formula; space group; case; experiment; theory; remark; ionization energy [eV]
InGaNAs; Cm; (010) surface, 5.5 Å film; -; rev-vdW-DF2; -; 4.98
KZrSe2F; P21/m; (010) surface, 5.7 Å film; -; r2SCAN; -; 4.96
ScAgTe2; P-42_1m, no. 113; (0 0 1) surface plane, 13.7 Å thick; -; HSE06; -; 5.49
InAlPSb; P3m1; (11-20) surface, 8.5 Å film; -; HSE06; -; 5.34
GaAlSSe2; Cc, no. 9; (0 1 0) surface plane, 11.5 Å thick; -; PBEsol; -; 5.94
ZnSe; R3m, no. 160; (11-20) surface plane, 9.9 Å thick; ZnSe (F-43m): ionisation energy 6.7 eV (approximate); LDA; -; 5.96
SC16 GaAs; -; (0 0 1) surface plane, 3.5 Å thick; GaAs (F-43m): ionisation energy 5.25 eV ((001) face, c(4x4) reconstruction, work function plus Fermi level position 0.4 eV); MS2; -; 5.66
Y2Sc2CSn2; I4/mmm, no. 139; (0 0 1) surface plane, 15.5 Å thick; -; PBEsol; -; 2.84
LaCN2F; P21/m; (110) surface, 12.6 Å film; -; r²SCAN+rVV10; doubtful: the cell isn't fully relaxed; 5.51
MgZn5Se4Te2; P31m, no. 157; (10-10) surface plane, 18.5 Å thick; -; r2SCAN; -; 5.79
LiYI4; P2/m, no. 10; 2D form, 1 monolayer; -; r2SCAN; -; 6.65
Li2O; P42/mnm; (001) surface, 10.7 Å film; -; r2SCAN; -; 5.03
Ga3Al2PSb4; R3m, no. 160; (11-20) surface plane, 4.2 Å thick; -; AM05; -; 4.93
Ba2AuN; R-3m; (11-20) surface, 6.0 Å film; -; PBEsol; -; 2.81
GeTe; P4/m, no. 83; (1 1 0) surface plane, 13.8 Å thick; -; r2SCAN; -; 4.48
CaO4Cl2; Ccce, no. 68; 2D form, 2-layer slab; -; LDA; -; 4.83